Q: What does DFT (r2SCAN) give for Ba1 Ca1 Se3 Zn1 in P1 (P1 order with 67% unlike pairs)?
A: The formation energy is -1.74 eV per atom.

Q: What does DFT (LDA) give for Cd3 Mg2 S4 Te1 in R3m (remark: doubtful: it includes the strain energy of another functional's geometry)?
A: The formation energy is -0.87 eV per atom.

Q: What does PET-OMat-S (machine-learned potential) give for C4 N5 S3 in P-1 (remark: doubtful: it includes the strain energy of another functional's geometry)?
A: The formation energy is 0.31 eV per atom.

Q: What does r²SCAN+rVV10 give for CoSb3Se3S5 in Cm?
A: The formation energy is -0.26 eV per atom.

Task: estimate the DFT-PBEsol result for Co4 Sc3 Zn1 in R-3m.
Answer: formation energy -0.28 eV per atom

Task: estimate the DFT (r2SCAN) result for Co3 Mo3 Ru2 in Pmm2 (remark: doubtful).
Answer: formation energy 0.20 eV per atom

Q: What does MACE-MPA-0 (machine-learned potential) give for Lu2 O7 Sc1 Ta1 in Cmcm?
A: The formation energy is -3.52 eV per atom.

Task: estimate the DFT (r2SCAN) result for LaTaN2O in P4mm.
Answer: formation energy -2.17 eV per atom

Q: What does mBEEF give for AgCuIn4 in C2/m (remark: doubtful: it includes the strain energy of another functional's geometry)?
A: The formation energy is 0.00 eV per atom.

Task: estimate the DFT-PBEsol result for Ga1 N2 Ni1 Zr4 in P-6m2.
Answer: formation energy -1.15 eV per atom

Task: estimate the AM05 result for Cd8GaSi in P1 (remark: doubtful: it includes the strain energy of another functional's geometry).
Answer: formation energy 0.13 eV per atom

Q: What does WC give for Ni3AgIn5 in I-4m2 (remark: doubtful: it includes the strain energy of another functional's geometry)?
A: The formation energy is -0.08 eV per atom.

Task: estimate the DFT-PBEsol result for Cd5 Se4 Te1 in Immm.
Answer: formation energy -0.42 eV per atom

Q: What does rVV10 give for La1 Ru1 Zn4 in F-43m?
A: The formation energy is -0.19 eV per atom.

Q: What does DFT (r2SCAN) give for As2 In3 N1 in P3m1?
A: The formation energy is -0.08 eV per atom.

Task: estimate the SCAN result for I5 Rb1 Zn2 in C2 (remark: doubtful: it includes the strain energy of another functional's geometry).
Answer: formation energy -1.06 eV per atom

Q: What does PET-OMat-S (machine-learned potential) give for S5 Se1 W3 in P3m1 (remark: doubtful: it includes the strain energy of another functional's geometry)?
A: The formation energy is -0.76 eV per atom.

Task: estimate the RPA@r²SCAN result for Al1 Ca1 Ir1 Zr1 in F-43m.
Answer: formation energy -0.45 eV per atom

Q: What does r²SCAN+D3(BJ) give for C6H2F2N2O in P2_12_12_1?
A: The formation energy is -0.20 eV per atom.

Q: What does DFT-PBEsol give for O6 Pb1 Sn1 Ti2 in Amm2?
A: The formation energy is -2.41 eV per atom.

Q: What does DFT-PBEsol give for Ge1 In4 Sc5 in P4/mmm?
A: The formation energy is -0.53 eV per atom.

Task: estimate the DFT-PBEsol result for Hf2TaFe4Ge4 in Immm.
Answer: formation energy -0.41 eV per atom

Q: What does DFT (r2SCAN) give for CuMoO4 in Cmcm?
A: The formation energy is -1.64 eV per atom.
Experimentally, CuMoO4 (P-1) has a formation enthalpy of -1.63 eV/atom (298 K).

Task: estimate the DFT-PBEsol result for As2 O8 Pb1 Ti1 in P-3.
Answer: formation energy -1.67 eV per atom

Q: What does PET-OMAD-S (machine-learned potential) give for Ga5AlN2As4 in Cm?
A: The formation energy is -0.24 eV per atom.

Task: estimate the optB88-vdW result for As1 Ga1 In1 P1 in Ima2.
Answer: formation energy -0.28 eV per atom

Task: estimate the DFT (r2SCAN) result for Al1 Ca8 Cd1 Zn6 in Cmmm.
Answer: formation energy -0.24 eV per atom

Task: estimate the RPA@PBEsol result for Co2 P2 Y1 in I4/mmm (remark: doubtful: it includes the strain energy of another functional's geometry).
Answer: formation energy -0.97 eV per atom

Q: What does PET-OMat-S (machine-learned potential) give for Cl4 I2 K2 Se1 in I4/mmm?
A: The formation energy is -1.10 eV per atom.

Q: What does hybrid DFT (HSE06) give for As2 Mn1 Sc6 in P-62m (remark: doubtful: it includes the strain energy of another functional's geometry)?
A: The formation energy is -0.57 eV per atom.

Q: What does PET-MAD-S 1.6 (machine-learned potential) give for In1 La2 Pb3 Pt4 in P-4m2?
A: The formation energy is -0.69 eV per atom.

Task: estimate the DFT (r2SCAN) result for Cu3 N1 S4 in I-42m.
Answer: formation energy 0.16 eV per atom